First-principles data

1. (001)-(2×1) surface of Si, clean away from the reaction site, reaction C(CH3)3* → H* + CH2C(CH3)2(g) (β-hydride elimination; the group's β H atom goes to a surface Si atom that is two bonds from its site) at the two atoms of one dimer (Si-C(CH3)3 and Si-H), 2.36 nm² supercell: r²SCAN+rVV10 (remark: not checked against measurements; a state with two lone dangling bonds may have a lower, spin-polarized form) E_a 1.91 eV, ΔE‡_rev (adsorbed products) 1.15 eV, energetic span δE, max(E_j − E_i) with state j after state i, desorption included 1.91 eV
2. methylated amorphous SiO2 (a model of SiOCH), with 2.8 Si-CH3 and 1.4 OH per nm², carrying the product of O-H* + Ru(EtCp)(dmpd) → O-Ru(EtCp)* + Hdmpd, reaction Ru(EtCp)* + H2 → RuH* + EtCpH, surface cell area 1.45 nm²: rev-vdW-DF2//r²SCAN+rVV10 (remark: not checked against measurements; from a constrained structure, not a true saddle; one patch of a glass that a learned potential made; the precursor's own reaction is doubtful; the slab may have a lower form) barrier height measured from the adsorbed state 0.79 eV, ΔE‡ relative to the separated reactants 0.37 eV
3. otherwise H-covered Si(001)-2×1, reaction SiH2Cl* + H* → SiH2* + HCl(g) (elimination from an adsorbed fragment; the group's Cl leaves with the other site's H) at the two atoms of one dimer (Ge-SiH2Cl and Ge-H), 2.36 nm² cell: HSE06-D3(BJ)//r²SCAN+rVV10 (remark: not checked against measurements; a lower path may exist) activation barrier relative to the start of the reaction pathway 2.80 eV
4. a-Si3N4 with 4.3 NH2/nm² and 4.3 NH/nm², reaction Ru(chd)(CO)3 → Ru(chd)(CO)2* + CO (Ru(chd)(CO)3 = tricarbonyl(1,3-cyclohexadiene)ruthenium), surface cell area 1.16 nm²: HSE06-D3(BJ)//r²SCAN+rVV10 (remark: r2SCAN+rVV10 missed its lab check on barriers; its edge-sharing tetrahedra may be unusually reactive; one patch of a glass that a learned potential made; the slab has a lower form) barrier height measured from the adsorbed state 1.70 eV, ΔE‡ relative to the separated reactants 0.80 eV